With r2SCAN+U shifted to the HSE06 gap, we obtain for Li2CrO2F (P-3m1) an onset of direct absorption at 1 per μm of 5.19 eV, a theoretical onset above band gap of 0.02 eV, an onset of direct absorption at 10 per μm of 5.51 eV, a direct absorption at 589 nm of 0.00 per μm and an efficiency of an ideal solar cell 0.5 μm thick by direct absorption of 0.0 %.
Calculations on Sr3MoO6 (P1) with r2SCAN shifted to the HSE06 gap yield an onset of direct absorption at 1 per μm of 3.91 eV, a theoretical onset above band gap of 0.25 eV, an onset of direct absorption at 10 per μm of 4.26 eV, a direct absorption at 589 nm of 0.00 per μm and an efficiency of an ideal solar cell 0.5 μm thick by direct absorption of 0.2 %.
With r2SCAN+U shifted to the HSE06 gap, we obtain for CrP2O7 (P-1) an onset of direct absorption at 1 per μm of 4.78 eV, a theoretical onset above band gap of 0.26 eV, an onset of direct absorption at 10 per μm of 5.56 eV, a direct absorption at 589 nm of 0.00 per μm and an efficiency of an ideal solar cell 0.5 μm thick by direct absorption of 0.0 %.
With r2SCAN shifted to the HSE06 gap, we obtain for Zn2ScSbO6 (R3) an onset of direct absorption at 1 per μm of 5.03 eV, a theoretical onset above band gap of 0.51 eV, an onset of direct absorption at 10 per μm of 5.60 eV, a direct absorption at 589 nm of 0.00 per μm and an efficiency of an ideal solar cell 0.5 μm thick by direct absorption of 0.0 %.